Computed values

monoclinic zirconium oxide, Al_Zr-N_O associate, charge +1, spin 1/2, on the O site with 3 Zr at a mean 2.09 Å, about C1 symmetry, nucleus: Zr with 7 O at 2.01 to 2.36 Å, 3.28 Å from the atom with the most spin by r2SCAN on HSE06 geometries (remark: this charge is never the stable one; the isotropic part is numerically unsure by about 3 MHz; the isotropic part lacks core polarization; in a test radical the isotropic part was over 25% off the all-electron value) -> ⁹¹Zr isotropic hyperfine coupling constant -8.72 MHz
hafnium zirconate (Pc), Al_Zr-W_Hf associate, polar orthorhombic phase, Hf and Zr in alternate (001) planes, charge -3, spin 1, about C1 symmetry, nucleus: Zr with 7 O at 2.06 to 2.45 Å and 1 W at 2.77 Å, 2.77 Å from the atom with the most spin by HSE06 (remark: hardly checked against measurements for such a metal; the isotropic part is numerically unsure by about 3 MHz; the isotropic part lacks core polarization) -> ⁹¹Zr isotropic hyperfine coupling constant 2.90 MHz